BiSbSeTe2 (Cm), Br substituting for Te (site 1 of 4), 1 in 12
functional: PBE0
remark: doubtful
M$_{tot}$ per cell: 0.000 μB
highest spin moment of any atom: 0.000 μB

MgCd$_{2}$Zn$_{3}$O$_{6}$ (P3m1), Al$_\text{Zn}$ (site 3 of 3), 16.7% Al
functional: DFT-HSE06
remark: doubtful
M$_{tot}$ per cell: 0.000 μB
highest spin moment of any atom: 0.000 μB

ZnSnO3 (R32), neutral Sn vacancy, 40-atom cell
functional: TPSS
M$_{tot}$ per cell: 4 μB
highest spin moment of any atom: 0.345 μB

β-NaFeO2-type MgSiN$_{2}$, neutral V$_\text{Si}$, 32-atom cell
functional: PBE+D3(BJ)
remark: doubtful: the moment doesn't fit the electron count, so bands are partly filled on this k-mesh
M$_{tot}$ per cell: 2.979 μB
highest spin moment of any atom: 0.502 μB

WMoS$_{3}$Se (P3m1), neutral V$_\text{Mo}$, 24-atom cell
functional: PBE+D3(BJ)
remark: doubtful: the moment doesn't fit the electron count, so bands are partly filled on this k-mesh
M$_{tot}$ per cell: 1.125 μB
highest spin moment of any atom: 0.137 μB

MnCoF$_{4}$ (Cmm2), neutral Mn$_\text{Co}$, 24-atom cell
functional: PBE+U
M$_{tot}$ per cell: 2 μB
highest spin moment of any atom: 4.693 μB

LaY$_{3}$O$_{6}$ (P3m1), Ca$_\text{Y}$ (site 1 of 3), 1 in 12
functional: DFT-PBEsol
remark: doubtful: the moment doesn't fit the electron count, so bands are partly filled on this k-mesh
M$_{tot}$ per cell: 0.890 μB
highest spin moment of any atom: 0.114 μB

MnNiZn$_{2}$Te$_{4}$ (Pmm2), P$_\text{Te}$ (next to 2 Mn and 2 Zn), under +2% of biaxial strain in the (001) plane ({001} on the underlying tetragonal axes), 25% P
functional: DFT-r2SCAN
remark: doubtful: the moment doesn't fit the electron count, so bands are partly filled on this k-mesh
M$_{tot}$ per cell: 5.024 μB
highest spin moment of any atom: 3.879 μB

cubic InAs (F$\bar{4}$3m), neutral As$_\text{i}$, 32-atom cell
functional: DFT-PBEsol
remark: doubtful: the moment doesn't fit the electron count, so bands are partly filled on this k-mesh
M$_{tot}$ per cell: 0.853 μB
highest spin moment of any atom: 0.265 μB

Sr$_{2}$HfSnO$_{6}$ (C2/m), F$_\text{O}$ (3-fold site), 4.17% F
functional: DFT (LDA)
remark: doubtful
M$_{tot}$ per cell: 0.107 μB
highest spin moment of any atom: 0.014 μB

NiFeSb (R3m), Ag$_\text{Ni}$, 1 in 8
functional: DFT-r2SCAN
remark: doubtful
M$_{tot}$ per cell: 0.112 μB
highest spin moment of any atom: 3.293 μB

4H-GeC, neutral V$_\text{C}$ (site 1 of 2), under -2% of biaxial strain in the (0001) plane, 32-atom cell
functional: DFT-PBEsol
remark: doubtful
M$_{tot}$ per cell: 0.438 μB
highest spin moment of any atom: 0.061 μB

InMnO$_{3}$ (P6$_{3}$/mmc), neutral V$_\text{Mn}$, 30-atom cell
functional: DFT-HSE06
remark: not the ground state
M$_{tot}$ per cell: 17 μB
highest spin moment of any atom: 3.168 μB

Y$_{2}$Sc$_{4}$In$_{2}$CN$_{7}$ (I$\bar{4}$2m), middle pair
functional: DFT-r2SCAN
remark: doubtful: the moment doesn't fit the electron count, so bands are partly filled on this k-mesh
M$_{tot}$ per cell: 1.185 μB
highest spin moment of any atom: 0.230 μB

Al$_{3}$InSb$_{4}$ (P$\bar{4}$3m), neutral Al$_\text{Sb}$, 32-atom cell
functional: DFT-PBE
remark: doubtful
M$_{tot}$ per cell: 0.167 μB
highest spin moment of any atom: 0.007 μB

Mg$_{6}$S$_{3}$SeTe$_{2}$ (Pmm2), neutral V$_\text{Mg}$ (site 2 of 6), 24-atom cell
functional: DFT-PBEsol
remark: doubtful: the moment doesn't fit the electron count, so bands are partly filled on this k-mesh
M$_{tot}$ per cell: 0.827 μB
highest spin moment of any atom: 0.157 μB

Pb$_{2}$ZrTiO$_{6}$ (Amm2), N$_\text{O}$ (next to 2 Zr), 16.7% N
functional: DFT-PBEsol
M$_{tot}$ per cell: 0.927 μB
highest spin moment of any atom: 0.556 μB

Mg$_{4}$I$_{3}$Br$_{5}$, S$_\text{I}$ (site 2 of 3) in a sheet, 16.7% S
functional: r2SCAN+rVV10
M$_{tot}$ per cell: 1 μB
highest spin moment of any atom: 0.434 μB

Al$_{2}$CS (Cm), neutral V$_\text{Al}$ (4-fold site), under -1.6% of biaxial strain in the (11-20) plane (on the ordered crystal's own axes), 32-atom cell
functional: DFT (LDA)
M$_{tot}$ per cell: 0.925 μB
highest spin moment of any atom: 0.323 μB

alpha-TiCl$_{3}$, Cd$_\text{Ti}$, 12.5% Cd
functional: r2SCAN+D3(BJ)
M$_{tot}$ per cell: 6 μB
highest spin moment of any atom: 0.735 μB

NaTlO$_{2}$ (R$\bar{3}$m), N$_\text{O}$, 1 in 14
functional: DFT-r2SCAN
M$_{tot}$ per cell: 1 μB
highest spin moment of any atom: 0.542 μB

W$_{2}$Mo$_{2}$SSe$_{7}$ (P3m1), substitutional vanadium impurity at the tungsten site (site 2 of 2), 1 in 6
functional: DFT (LDA)
remark: doubtful
M$_{tot}$ per cell: 0.475 μB
highest spin moment of any atom: 0.217 μB

Ba$_{2}$MnO$_{3}$ (C2/c), Ga$_\text{Mn}$, 1 in 4
functional: r2SCAN+rVV10
remark: not the ground state
M$_{tot}$ per cell: 14 μB
highest spin moment of any atom: 3.787 μB

Ga$_{2}$Al$_{3}$As$_{3}$Sb$_{2}$ (Cm), neutral V$_\text{Sb}$ (next to 4 Al), 30-atom cell
functional: DFT-PBEsol
remark: doubtful: the moment doesn't fit the electron count, so bands are partly filled on this k-mesh
M$_{tot}$ per cell: 0.549 μB
highest spin moment of any atom: 0.039 μB

ScInN2 (P4/mmm), S substituting for N (next to 2 In and 4 Sc), 1 in 16
functional: DFT-r2SCAN
remark: doubtful
M$_{tot}$ per cell: 0.259 μB
highest spin moment of any atom: 0.017 μB

Bi$_{2}$Sb$_{2}$STe$_{5}$ (P$\bar{1}$), neutral S$_\text{Sb}$, 30-atom cell
functional: DFT (LDA)
remark: doubtful: the moment doesn't fit the electron count, so bands are partly filled on this k-mesh
M$_{tot}$ per cell: 0.714 μB
highest spin moment of any atom: 0.267 μB

alpha-LiH2N (I-4), neutral Li vacancy (14-fold site), 32-atom cell
functional: r2SCAN+D3(BJ)
M$_{tot}$ per cell: 1 μB
highest spin moment of any atom: 0.209 μB

Ba$_{2}$SrTi$_{3}$O$_{9}$ (P4mm), neutral V$_\text{O}$ (site 4 of 6), 30-atom cell
functional: DFT-PBEsol
remark: doubtful: the moment doesn't fit the electron count, so bands are partly filled on this k-mesh
M$_{tot}$ per cell: 0.959 μB
highest spin moment of any atom: 0.056 μB

chalcopyrite CuInSe2 (I-42d), neutral Cu-on-In antisite, 32-atom cell
functional: DFT-r2SCAN
remark: doubtful
M$_{tot}$ per cell: 0.449 μB
highest spin moment of any atom: 0.050 μB

cubic RbCdF$_{3}$, neutral V$_\text{Cd}$, 40-atom cell
functional: DFT-PBE
remark: doubtful: the moment doesn't fit the electron count, so bands are partly filled on this k-mesh
M$_{tot}$ per cell: 0.750 μB
highest spin moment of any atom: 0.052 μB

K$_{2}$TaNbO$_{6}$ (P4/mmm), neutral V$_\text{O}$ (next to 2 Ta), 30-atom cell
functional: DFT-PBEsol
remark: doubtful: the moment doesn't fit the electron count, so bands are partly filled on this k-mesh
M$_{tot}$ per cell: 0.763 μB
highest spin moment of any atom: 0.078 μB

Cd2AsI (R3m), neutral Cd vacancy (4-fold site), 28-atom cell
functional: LAK
remark: doubtful: the moment doesn't fit the electron count, so bands are partly filled on this k-mesh
M$_{tot}$ per cell: 1 μB
highest spin moment of any atom: 0.400 μB